DFT results

According to r2SCAN, Co2Rh4Pt3 (space group C2/m) has a site moments (Co) of 2.28 μB.
At the r2SCAN level, Fe5Al4 (space group I4/mmm) shows a site moments (Al) of -0.07 μB.
According to r2SCAN, Sc8FeSn2 (space group Immm) has a site moments (Fe) of -1.27 μB and a site moments (Sn) of -0.08 μB.
At the r2SCAN level, Sc6Co5Pd (space group Cmmm) shows a site moments (Pd) of 0.10 μB.
At the r2SCAN level, Nb2MnSi3 (space group P63/mmc) shows a site moments (Mn) of 1.23 μB.
According to r²SCAN+rVV10, C8H16Br2CuN8O2 (space group P21/c) has a site moments (Cu) of 0.58 μB and a site moments (Br) of 0.10 μB.
At the r2SCAN level, BaCuMnSe3 (space group Cmcm) shows a site moments (Cu) of -0.11 μB and a site moments (Mn) of 4.15 μB.
At the r2SCAN level, CrFe7 (space group Fm-3m) shows a site moments (Cr) of -3.08 μB.
According to r2SCAN, MnNi3Pt4 (space group Pmma) has a site moments (Mn) of 3.87 μB.
At the r2SCAN level, SrCoPH (space group P4/nmm) shows a site moments (Co) of 0.57 μB.
According to r2SCAN, Y3CoGa3Sn2 (space group P-62m) has a site moments (Co) of 0.90 μB.
According to r²SCAN+U, BaLa3Mn4O12 (space group Im-3m) has a site moments (Mn) of 3.30 μB.
At the r2SCAN level, NaBa3PdO6 (space group R-3c) shows a site moments (Pd) of 0.27 μB and a site moments (O) of 0.10 μB.
At the r2SCAN level, CoRh2Pt8 (space group C2/m) shows a site moments (Co) of 2.33 μB and a site moments (Rh) of 0.82 μB.
According to r²SCAN+rVV10, Cs6NbP4 (space group P63mc) has a site moments (Nb) of -0.08 μB.
According to r2SCAN, La2CuPtO6 (space group P21/c) has a site moments (Cu) of 0.63 μB and a site moments (Pt) of 0.04 μB.
At the r2SCAN level, C15 UMn2 shows a site moments (U) of -2.50 μB and a site moments (Mn) of 3.01 μB.
At the r²SCAN+U level, CuMg2Co3O8 (space group R3m) shows a site moments (Cu) of 0.73 μB and a site moments (Co) of 0.14 μB.
At the r²SCAN+rVV10 level, KLiOsBr6 (space group P-31c) shows a site moments (Os) of 1.26 μB and a site moments (Br) of 0.05 μB.
At the r2SCAN level, Ni3Ir2Pt2 (space group C2/m) shows a site moments (Ir) of 0.46 μB and a site moments (Pt) of 0.30 μB.
At the r2SCAN level, CrFe2 (space group I4/mmm) shows a site moments (Cr) of -1.26 μB and a site moments (Fe) of 2.73 μB.
At the r2SCAN level, BaPuO4 (space group Pbcm) shows a site moments (Pu) of 1.86 μB.
According to r²SCAN+rVV10, C8H12Cl2CuN6 (space group P21/c) has a site moments (Cu) of 0.63 μB and a site moments (Cl) of 0.09 μB.
At the r²SCAN+rVV10 level, In2PaBr6 (space group P21/c) shows a site moments (Pa) of 0.96 μB.
At the r2SCAN level, Sr3Rh2O7 (space group Ccce) shows a site moments (Rh) of 0.52 μB.
According to r²SCAN+rVV10, K4Ce3TiS8 (space group R-3m) has a site moments (Ce) of 0.98 μB and a site moments (Ti) of 0.86 μB.
According to r2SCAN, Ni2RuIrAl4 (space group R-3m) has a site moments (Ni) of 0.26 μB, a site moments (Ru) of 0.15 μB and a site moments (Ir) of 0.11 μB.
Experiment gives Ni2MnGa (Fm-3m) an ordered moment of 0.24 μB (L2_1, for Ni, extrapolated to 0 K, polarised neutron scattering) and an ordered moment of 3.05 μB (for Mn, 220 K, powder neutron diffraction). According to r2SCAN, L21 Ni2MnGa has a site moments (Ni) of 0.56 μB, a site moments (Mn) of 3.65 μB and a site moments (Ga) of -0.03 μB.
At the r2SCAN level, Mn4Co3Pt (space group Pmmm) shows a site moments (Pt) of 0.37 μB.
According to r2SCAN, Rh12ZnB6 (space group Im-3) has a site moments (Rh) of 0.14 μB.
At the r2SCAN level, Co2Rh2Pt (space group C2/m) shows a site moments (Co) of 2.22 μB, a site moments (Rh) of 0.81 μB and a site moments (Pt) of 0.36 μB.
At the r²SCAN+U level, CsRbWF6 (space group P-31c) shows a site moments (W) of 0.96 μB and a site moments (F) of 0.03 μB.